{"compound": "SrAlVO₅", "space_group": "No. 15", "system": "v_V× defect, 32-site supercell", "method": "DD-RSH-CAM", "theoretical occupied-unoccupied gap [eV]": 2.366, "total spin magnetic moment of the cell [Bohr magnetons]": 1, "highest spin moment of any atom [Bohr magnetons]": 0.493}